Calculated properties

Calculations on Mg4RhCd2Ag [R-3m] with r2SCAN meta-GGA yield a mean atomic volume of 18 Å3/atom.

With DFT (PBEsol), we obtain for Sr2CaCl6 [C2/m] a ΔEf of -2.5 eV/atom.

Calculations on CO2 [P4_2/mnm] (at a pressure of 0.5 GPa) with HSE06+D3 yield a me* of 0.70 mₑ.

With r2SCAN-L, we obtain for Li3ScBi2 [P-3m1] (remark: doubtful: it includes the strain energy of another functional's geometry) a ΔEf of -0.6 eV/atom.

Calculations on ZrPd3Ge4 [Pm] with MACE-MPA-0 (machine-learned potential) (remark: doubtful: it relaxed to a cell whose proportions differ from the given one's by over 8%; without LO-TO splitting) yield a highest-frequency Γ mode without LO–TO splitting of 199 cm^-1.

With DFT-LDA, we obtain for BeCdZnSe3 [Imm2] (-3.6% strain applied along the [010] axis) a mean atomic volume of 21 Å3/atom.

With DFT (PBEsol), we obtain for HfRuGe [Ima2] a ΔEf of -0.8 eV/atom.

Calculations on ScGeSe3 [Cmc2_1] with rev-vdW-DF2 yield a density of states within about 0.2 eV of the Fermi energy of 0.291 states/eV per atom.

Calculations on Mg2ZrCu [I4/mmm] with EAM (force field) yield a mean atomic volume of 19 Å3/atom.

With HSE06 hybrid DFT, we obtain for Nb3Co2Mo2 [R-3m] a density of states within about 0.2 eV of the Fermi energy of 0.654 states/eV per atom, a spin polarization near EF of -8.76 % and a maximum atom-resolved spin moment of 2.110 Bohr magnetons.

With DFT (PBEsol), we obtain for Ta5VIrSb [Pmm2] a theoretical band gap of 0.0 eV.

Calculations on SrCuH4 [I4/mcm] with DFT-LDA yield a density of states within about 0.4 eV of the Fermi energy of 0.300 states/eV per atom.